DFT results

reaction 4 Zn(C2H5)2(g) + 2 MoOCl3(g) → Mo(s) + MoO2Cl2(g) + 4 Zn(C2H5)Cl(g) + 4 C2H4(g) + 2 H2(g) by optB88-vdW//rev-vdW-DF2 (remark: this method missed its lab check, putting depositions too far uphill) → reaction energy (electronic) -0.12 eV, Gibbs free energy of reaction at 200 °C and 1 bar partial pressure of each gas -3.60 eV, Gibbs free energy of reaction at 300 °C and 1 bar partial pressure of each gas -4.21 eV, Gibbs free energy of reaction at 400 °C and 1 bar partial pressure of each gas -4.81 eV